Calculated properties

We ran DFT (r2SCAN) on Ge at the Rh(111)/β-Si3N4(0001) coincidence interface (ground-state solute site, one solute per 1.56 nm² of interface, lattice-matched at 25:3 surface cells with a 30° twist, Si3N4 strained by 2% and 2%) (remark: an idealized interface, with no sites tried inside the Si3N4) and found that its d_min(Ge-Rh) at the Ge solute is 2.46 Å, its d_min(Ge-N) at the Ge solute is 3.28 Å, its Bader partial charge of the Ge impurity atom is 0.53 e and its Ge solute Voronoi volume is 14.7 Å^3.